Within DFT-PBEsol, Ge4PdRu3 (space group Pm) is found to have a formation energy of -0.33 eV per atom.
Within rSCAN, Ge2Sb4Si (space group P2_1/m) (remark: doubtful: it includes the strain energy of another functional's geometry) is found to have a formation energy of 0.34 eV per atom.
Rb2AgSbO4 (space group P21/m) was studied in DFT-PBEsol, where its formation energy equals -1.25 eV per atom.
Within DFT-PBE, LaLuAl2O6 (space group P-3m1) is found to have a formation energy of -3.13 eV per atom.